DFT results

Formula  Theory  Remark  Minimum adatom–Zn distance at the TS of the lowest-barrier hop [Å]  Adatom z coordinate at the saddle point of the easiest hop, with the clean surface's topmost atom at z = 0 [Å]  Atoms-in-molecules (AIM) charge at the saddle point of the minimum-barrier hop [e]  Size of the adatom's Hirshfeld spin moment at the activated state of the easiest hop [Bohr magnetons]
isolated Co adatom on a pseudomorphic Zn monolayer on Cu(111)  r2SCAN+rVV10  the added element's arrangement is assumed  2.35  1.71  0.13  2.03